Simulation summary

rubidium neodymium telluride (RbNdTe4) in P4/nbm, at 300 K
functional: r²SCAN+rVV10
median free path (heat carriers): 19 nm
median speed (heat carriers): 1.6 km/s
median lifetime (heat carriers): 11 ps

orthorhombic MnErO3, at 600 K
functional: r²SCAN+U
median free path (heat carriers): 9.4 nm
median speed (heat carriers): 2.7 km/s
median lifetime (heat carriers): 3.6 ps

pyr-FeF3, at 300 K
functional: r²SCAN+U
median free path (heat carriers): 29 nm
median speed (heat carriers): 3.1 km/s
median lifetime (heat carriers): 9.5 ps

melilite-type ZnBa2Ge2OS6, at 300 K
functional: r²SCAN
median free path (heat carriers): 62 nm
median speed (heat carriers): 2.1 km/s
median lifetime (heat carriers): 26 ps

calcium yttrium arsenide (Ca3YAs3) in P213, at 600 K
functional: r²SCAN
median free path (heat carriers): 7.6 nm
median speed (heat carriers): 2.5 km/s
median lifetime (heat carriers): 2.8 ps

In2Te2S in Imm2, at 600 K
functional: r²SCAN+rVV10
median free path (heat carriers): 15 nm
median speed (heat carriers): 1.5 km/s
median lifetime (heat carriers): 8.8 ps

yttrium magnesium aluminum sulfide (YMgAlS4) in Imma, at 300 K
functional: r²SCAN
median free path (heat carriers): 100 nm
median speed (heat carriers): 3.3 km/s
median lifetime (heat carriers): 28 ps

CuZnS2O8 in P21/c, at 600 K
functional: r²SCAN
median free path (heat carriers): 5.2 nm
median speed (heat carriers): 2.7 km/s
median lifetime (heat carriers): 1.9 ps